Calculations on Al6Ge5 [#167] with DFT (r2SCAN) yield a hole polaron mass of 0.36 m_e.

With DFT (r2SCAN), we obtain for Sr2PtAuN [#123] a quadrupole coupling size (Au) of 132 MHz, a highest NQR line (Au) of 65.9 MHz, a field gradient Vzz (N) of 0.06 ×10²¹ V/m², a quadrupole coupling size (N) of 0.031 MHz and a highest NQR line (N) of 0.024 MHz.

Calculations on a Mo-on-vanadium substitution (Mo_{V}) in CuMgVO4 [#63] (Δμ at the growth limit of lowest defect ΔHf) with r2SCAN with HSE06 band edges (remark: further charges may be stable) yield a formation energy with Fermi level in mid gap of 1.21 eV.

With r2SCAN with HSE06 band edges, we obtain for Co on La's site in tetragonal LaOF [P4/nmm] (in the growth that favours it most) a formation energy with Fermi level at valence band top (charge +1) of -0.41 eV and a formation energy with Fermi level at valence band top (charge 0) of 1.19 eV.

With r2SCAN with HSE06 band edges, we obtain for a native Ti interstitial (Ti_{i}) in Ti3O3N2 [#8] (in equilibrium with the competing phases the host would decompose into) a formation energy with Fermi level at valence band top (charge +4) of -6.88 eV and a formation energy with Fermi level at valence band top (charge +2) of -2.47 eV.

With DFT (r2SCAN), we obtain for Pd9PtIn2 [#123] a field gradient Vzz (Pt) of -7.46 ×10²¹ V/m² and a field gradient's asymmetry (Pt) of 0.00.

Calculations on Cr2NiIr [#123] with r2SCAN+SOC yield a magnetic anisotropy constant of -7.77 MJ/m³ and a magnetic anisotropy energy of -1.2 meV per magnetic atom.

With DFT (r2SCAN), we obtain for the Mössbauer signal from 197Au nuclei in Y2Ir3AuGa4 [#115] a quadrupole splitting (Au) of 1.96 mm/s, a field gradient Vzz (Au) of 18.5 ×10²¹ V/m² and a field gradient's asymmetry (Au) of 0.00.